{"compound": "aqueous-phase [Fe(C₂O₄)(OH)(H₂O)₃]", "system": "octahedral, sextet, ligand bound by 2 carboxyl O; ligand, in any protonation state: oxalate", "method": "B3LYP-D4/C-PCM with no outer waters", "shortest bond length from Fe to the ligand's carboxyl O [Å]": 1.996, "longest bond length from Fe to the ligand's carboxyl O [Å]": 2.060, "bond length from Fe to hydroxide [Å]": 1.848, "shortest bond length from Fe to water [Å]": 2.140, "longest bond length from Fe to water [Å]": 2.147}